{"formula": "amorphous ternary oxide containing indium and zinc in a mole ratio of 1 to 3", "case": "O atom (bonded to 2 In and 1 Zn; 3.86 Å from the defect) at interstitial H (charge -1; as a hydroxyl; nearest metals Zn at 2.4 Å, Zn at 2.4 Å, In at 2.5 Å, In at 2.6 Å and Zn at 3.4 Å)", "xc": "HSE06 on r2SCAN geometries", "remark": "such values missed their lab check; a learned potential made the glass; it may ionize in a larger cell; metals trap two of the electrons, and in HSE06 such forms are almost never as stable as charge +1", "¹⁷O C_Q [MHz]": 3.23}
{"formula": "gaseous Si(vinyl)Cl3", "case": "name: trichloro(vinyl)silane", "xc": "ωB97X-D3(BJ)", "centre-to-ligand Si–C distance [Å]": 1.835, "centre-to-ligand Si–Cl distance [Å]": 2.033, "narrowest C–Si–Cl angle [degrees]": 110, "largest C–Si–Cl bond angle [degrees]": 111, "Cl-Si-Cl bond angle (min.) [degrees]": 108, "θ_max(Cl–Si–Cl) [degrees]": 109}
{"formula": "In-Ga-Zn oxide (amorphous, 4:1:1 metal atomic ratio)", "case": "O atom (bonded to 3 In and 1 Zn; 3.97 Å from the defect) at an O vacancy holding two H (charge +2; as one H on metal and a hydroxyl; the missing O was bonded to 2 In, 1 Ga and 1 Zn; nearest metals In at 1.6 Å, Ga at 2.4 Å, In at 2.5 Å, Zn at 2.8 Å and In at 3.7 Å)", "xc": "DFT (r2SCAN)", "remark": "such values missed their lab check; a learned potential made the glass; the sign means little, as η is near 1", "¹⁷O C_Q [MHz]": 3.11, "electric-field-gradient (EFG) asymmetry η": 0.94}
{"formula": "CH3CNHCH3(ads) → CH3CNHCH2(ads) + H(ads) on NiSi(111) with mixed Ni/Si termination", "xc": "rev-vdW-DF2", "d(C–H) at the transition state for the bond being cleaved [Å]": 1.62, "transition-state imaginary-mode wavenumber with immobile slab atoms, sign dropped [cm⁻¹]": 923, "net QTAIM charge on the adsorbate in the transition state [e]": -1.49, "ΔZPE‡ (forward) [eV]": -0.17}
{"formula": "C54-titanium disilicide", "case": "Ge_Si defect", "xc": "DFT (PBEsol)", "remark": "not checked against measurements", "change in defect formation energy at -1.5% volumetric strain under hydrostatic deformation [meV]": 36, "change in defect formation energy at +1.5% volumetric strain under hydrostatic deformation [meV]": -35, "strain-induced change in formation energy, (001) biaxial strain of -2% [meV]": 87, "strain-induced change in formation energy, (001) biaxial strain of +2% [meV]": -80, "strain-induced shift in formation energy, uniaxial stress along [100], ε = -1% [meV]": 20, "strain-induced shift in formation energy, uniaxial stress along [100], ε = +1% [meV]": -19}
{"formula": "otherwise adsorbate-free Si(001)-(2×1)", "case": "reaction AsH* → As* + H* (decomposition of an adsorbed fragment; the group's H moves to a surface Si atom that is three or more bonds from its site) bridging neighbouring atoms of two dimers in one row (Si and Si), A = 2.36 nm² per surface cell", "xc": "RPBE//r2SCAN+rVV10", "remark": "r2SCAN+rVV10 missed its lab check on barriers; the path was followed in a higher electronic state; the reference surface relaxed to a lower form", "activation energy barrier (E_a) [eV]": 1.19, "backward reaction barrier [eV]": 1.83}
{"formula": "gas-phase ion-pair formation e⁻ + Mo(C4H6) → Mo⁻ + 1,3-C4H6⁺ + e⁻", "case": "ligand: butadiene", "xc": "B2GP-PLYP-D3(BJ)//ωB97X-D3(BJ)", "remark": "not checked against measurements; a ground state's spin is unsure", "0 K thermochemical limit for the reaction [eV]": 9.65}
{"formula": "gas-phase reaction Hf(CH3O)3Cp + cyclo[CH2SiH2CH2SiH2] → Hf(CH2SiH2CH2SiH2(cyclo[CHCHCHCHCH]))(CH3O)3", "case": "second reactant: a molecular model of a carbosilane ring of two Si; surface modeled: a low-k organosilicate", "xc": "ωB97X-D3(BJ)", "d(Hf–C) of the broken bond in the product [Å]": 3.68, "Hf–C Mayer bond order in the product (broken bond)": 0.08, "product Hf-C bond length (bond formed by the reaction) [Å]": 2.24, "Mayer bond order of the new Hf-C bond in the product": 0.90, "product Si-C bond length (bond formed by the reaction) [Å]": 1.91, "Mayer bond order of the new Si-C bond in the product": 0.92}
{"formula": "CHCCHC on Ru(10-15)", "xc": "rev-vdW-DF2", "q_Bader(ads) [e]": -1.09, "Δφ on adsorption at 1.35 nm² per adsorbate [eV]": -0.16, "ω_max of the adsorbate (harmonic) [cm⁻¹]": 2990}
{"formula": "Li-Ru-Sn compound LiRuSn4", "sg": "I4/mcm", "case": "structure optimized with r2SCAN", "xc": "r2SCAN + Boltzmann transport with a constant mean free path", "remark": "this method missed its lab check; so anisotropic that a polycrystal's value can lie far from the mean", "ordinary Hall coefficient for B ∥ a and ω_cτ ≪ 1 at 295 K (R_H < 0 for electrons) [×10⁻¹⁰ m³/C]": 6.86, "normal Hall coefficient at 295 K in a weak magnetic field parallel to c (negative for n-type conduction) [×10⁻¹⁰ m³/C]": 16.0, "directional mean of the ordinary Hall coefficient for ω_cτ ≪ 1 at 295 K (R_H < 0 for electrons) [×10⁻¹⁰ m³/C]": 9.91}
{"formula": "amorphous InGaZnO4 with 6.9 OH per nm²", "case": "surface Ga atom (bonded to 5 O; 4.4 Å below the adsorbate-free surface's top heavy atom) beside intact adsorbed Si2Cl6, coverage 0.86 per nm²", "xc": "PBEsol ΔSCF on r2SCAN+rVV10 geometries", "remark": "its lab check passed, but had no case like this; one small patch, and a learned potential made the glass; the surface is metastable, as it has a lower form; its calibration, in a metal, may not carry over; at best metastable, as a reacted form is lower; a bond of the surface opens", "Ga 2p3/2 XPS binding energy referred to the vacuum level of the surface before adsorption and calibrated to a single measured peak [eV]": 1121.44}
{"formula": "gas-phase reaction Al(CH3CH(CH2)CH3)2(CH3) → Al(CH3CH(CH2)CH3)2 + CH3", "xc": "a collision-limit estimate on r2SCAN-D4//PBE0-D3(BJ) with Lindemann falloff", "remark": "not checked against measurements", "log10 of the upper-bound rate coefficient in s⁻¹ (300 °C, 100 Pa N2 buffer gas)": -11.4}
{"formula": "wurtzite GaN with 16.7% Lu on the cation sublattice", "case": "(0001) thin film under +3% biaxial strain, one quasirandom Ga40Lu8N48 supercell", "xc": "DFT (LDA)", "remark": "not checked against measurements", "ε_⊥^S (static, E ⊥ c)": 11.18, "κ_33 (static, fixed strain)": 13.26}
{"formula": "O vacancy near the interface of SiO2 on Si(001) under 1.5% biaxial compression", "case": "depth 0.3 Å in Si (interface 1), site coordinated by 2 Si", "xc": "hybrid DFT (HSE06)", "remark": "one site in one model; shallow levels aren't counted", "stable charge q for E_V ≤ E_F ≤ E_C of Si [e]": 0.00}
{"formula": "nitrogen vacancy located in the (11-20) 180° domain wall of wurtzite-structure AlN", "case": "armchair inversion domain wall, charge state q = +3, areal defect density 1/(107 Å²), flat-wall motion", "xc": "r2SCAN+rVV10", "remark": "not checked against measurements", "domain-wall motion barrier without the defect, for the same wall area [eV]": 2.042}
{"formula": "gaseous GeF4(NH3)", "case": "name: amminetetrafluorogermanium", "xc": "binary-encounter-Bethe (BEB) theory on Hartree-Fock orbitals with an ωB97M-V threshold", "remark": "not checked against measurements", "total EI cross section (200 eV) [Å²]": 7.90, "total EI cross section (500 eV) [Å²]": 5.19, "total EI cross section (1000 eV) [Å²]": 3.30}
{"formula": "gaseous WF2Cl2", "case": "name: dichlorodifluorotungsten", "xc": "ωB97M-V without VV10//ωB97X-D3(BJ)", "remark": "not checked against measurements", "static isotropic electronic polarizability α_iso [Å3]": 10.3}
{"formula": "gas-phase reaction AlEt3(NHMe2) → AlEt3 + HNMe2", "xc": "PBE0-D3(BJ)", "remark": "this method missed its lab check", "BDE at 298 K [kJ/mol]": 116.4, "reaction entropy ΔS_r (298 K, 1 bar) [J/(mol K)]": 181}
{"formula": "wurtzite zinc oxide", "case": "P_Zn defect, charge state +3, free-carrier scattering neglected, directionally averaged", "xc": "r2SCAN + T-matrix and Boltzmann transport", "remark": "this method missed its lab check on dopants that give free carriers; the defect's scattering is probably a little low", "k_L (300 K, defect conc. 1e17 cm⁻³) [W/m-K]": 48.0, "phonon heat conductivity for 1 × 10¹⁸ defects per cubic centimetre at room temperature [W/m-K]": 47.0, "300 K lattice thermal conductivity at a defect density of 1E19 cm-3 [W/m-K]": 40.5, "phononic thermal conductivity at room temperature with 1 × 10²⁰ defects per cubic centimeter [W/m-K]": 23.1, "lattice part of the thermal conductivity at room temperature with 1 × 10²¹ defects per cm³ [W/m-K]": 8.83}
{"formula": "scission of chemisorbed CH2CHC into adsorbed CHCHC and adsorbed H on CsCl-type RuSi(110) with Ru/Si termination", "xc": "rev-vdW-DF2", "remark": "not checked against measurements", "reaction energy with each species adsorbed separately [eV]": 0.33}
{"formula": "adsorbate-free Cu(100)", "case": "etch step HF(g) → F (on 2 Cu) + H (on 2 Cu) (HF breaking its H-F bond), surface area of 1.01 nm² per cell", "xc": "rev-vdW-DF2//r2SCAN+rVV10", "remark": "not checked against measurements", "adsorption energy of the unreacted molecule (negative = exothermic) [eV]": -0.15, "energy of the product relative to the separated reactants [eV]": -0.35}
{"formula": "α-quartz SiO2", "sg": "P3221", "case": "interstitial H next to interstitial O, net spin 1 μB at charge 0 and 0 μB at charge -1, in a metastable form at charge -1", "xc": "HSE06 + one-dimensional multiphonon theory", "remark": "from an extrapolated curve; other routes probably dominate; near or past the s-wave limit, so it only shows fast capture; depends on where the coupling is taken; such values missed their lab check badly, and real capture can be far faster", "direct NMP hole capture cross section, 300 K, charge state -1 [cm²]": 2.5e-15, "direct NMP hole capture cross section, 150 K, charge state -1 [cm²]": 2.5e-15, "direct NMP hole capture cross section, 450 K, charge state -1 [cm²]": 3.6e-15, "hole capture coefficient C_p at room temperature by direct multiphonon capture, initial charge state -1 [cm³/s]": 1.4e-08, "thermal activation energy of σ_p near 300 K, hole capture by the defect in charge state -1 [eV]": 0.01}
{"formula": "diamond-cubic Ge", "sg": "Fd-3m", "case": "Mo on Ge's site", "xc": "DFT (r2SCAN)", "shortest Mo–Ge bond length, q = 0 [Å]": 2.49, "Mo off-site displacement, q = 0 [Å]": 0.14}
{"formula": "the gas-phase dissociative ionization e⁻ + Mo(MeCp)(CO) → Mo(CO) + MeCp⁺ + 2 e⁻", "xc": "r2SCAN-D4//ωB97X-D3(BJ)", "remark": "not checked against measurements; a ground state's spin is unsure", "0 K thermochemical limit for the reaction [eV]": 11.63}
{"formula": "a-Al2O3 slab with 7.2 surface OH per nm²", "case": "inhibitor layer of trimethoxy(phenyl)silane (bound by SiPh(OMe)3 + H* → SiC8H11O2* + CH4O), A = 1.11 nm² per cell", "xc": "rev-vdW-DF2//r2SCAN+rVV10", "remark": "r2SCAN+rVV10 missed its lab check on layers' densities and losses; one patch of a glass that a learned potential made; sensitive to the site; the full layer is bonded otherwise than a lone molecule; the slab has a lower form", "ΔE per molecule added, θ = 1.8 → 2.7 nm⁻² [eV]": -0.23, "ΔE per molecule added, θ = 2.7 → 3.6 nm⁻² [eV]": 0.91}
{"formula": "In-Ga-Zn oxide (amorphous, 2:1:2 metal atomic ratio)", "case": "In atom (bonded to 6 O; 3.77 Å from the defect) at an O vacancy holding two H (charge +2; as one H on metal and a hydroxyl; the missing O was bonded to 2 In, 1 Ga and 1 Zn; nearest metals Zn at 1.9 Å, In at 2.2 Å, Ga at 2.4 Å, In at 2.6 Å and Zn at 3.2 Å)", "xc": "LAK on r2SCAN geometries", "remark": "such values missed their lab check, which had only other elements; a learned potential made the glass; the sign means little, as η is near 1", "¹¹⁵In nuclear quadrupole coupling constant (C_Q) [MHz]": -279}
{"formula": "CH3CH2OH on Co(0001)", "xc": "r2SCAN+rVV10//rev-vdW-DF2", "remark": "the same calculation in rev-vdW-DF2 missed its lab check", "energy of adsorption (negative = exothermic) [eV]": -0.78, "formation energy relative to CH4(g), H2O(g) and H2(g) [eV]": 1.06}
{"formula": "4H-silicon carbide", "case": "Al_C defect, 4H, hexagonal carbon site, -1 charge state, defect density 1e20 cm⁻³, electron-phonon scattering neglected, relaxation time approximation at 300 K", "xc": "r2SCAN + T-matrix and Boltzmann transport", "remark": "this method missed its lab check on dopants that give free carriers; the defect's scattering is probably a little low", "cut-off frequency below which phonon modes account for 50% of the lattice heat conduction [THz]": 2.6, "phonon mean-free-path threshold below which 50% of heat conduction occurs [nm]": 1600}
{"formula": "oxygen-vacancy–fluorine complex near the interface of an amorphous Al2O3 film on amorphous InGaZn4O7", "case": "z = 0.2 Å into amorphous InGaZn4O7, with z = 0 at interface 2", "xc": "hybrid DFT (HSE06)", "remark": "one site in one model; includes a wider rearrangement of the stack; not checked against measurements", "E_b(F) referenced to F interstitial 7.0 Å inside a-InGaZn4O7, bound > 0, E_F = E_C of a-InGaZn4O7 [eV]": 1.74}
{"formula": "wurtzite AlN with 25% Nd on the cation sublattice", "case": "zero stress, single Al36Nd12N48 SQS, homogeneous polarization switching via the nonpolar h-BN-like phase", "xc": "DFT (LDA)", "remark": "the same calculation in r2SCAN+rVV10 missed its lab check; real films switch at far lower fields", "intrinsic switching field from the maximum slope of the energy path, forward [MV/cm]": 39.1, "backward-switching intrinsic E_c, from the steepest gradient of the energy–polarization path [MV/cm]": 35.6}
{"formula": "outward diffusion of H at the ferromagnetic Ni(111) surface", "case": "2.1 H atoms/nm², from the lowest-energy site at a depth of 2.15–4.3 Å to the lowest-energy site within 2.15 Å below the surface", "xc": "RPBE on rescaled rev-vdW-DF2 geometries", "overall ΔE‡ (no ZPE correction) [eV]": 0.44}
{"formula": "freestanding HfO2 membrane with (100) faces and 6 cation layers, derived from the cubic Fm-3m polymorph", "case": "no adsorbates, symmetry imposed", "xc": "r2SCAN+rVV10", "remark": "not checked against measurements; keeps its phase only while its symmetry is held", "surface stress f_xx (x along the 5.04 Å cell edge, tensile > 0) [N/m]": -7.25, "diagonal component of the surface stress tensor perpendicular to the 5.04 Å lattice vector (tension taken as positive) [N/m]": -1.03, "magnitude of the surface stress f_xy (x along the 5.04 Å cell edge) [N/m]": 0.00}